{"formula": "non-crystalline SiO₂ with 4.1 surface OH groups per square nanometer", "case": "Mo(C6H6)2 adsorbed on a full inhibitor layer of acetic acid (bound by AcOH + OH* → C2H3O2* + H2O; 3.4 per nm²), less one molecule per cell,, 1.45 nm² supercell", "xc": "rev-vdW-DF2//r²SCAN+rVV10", "remark": "not checked against measurements; a structure isn't fully relaxed; one patch of a glass that a learned potential made; the slab has a lower form", "molecular adsorption energy, E(surface + molecule) − E(surface) − E(molecule) [eV]": -0.50}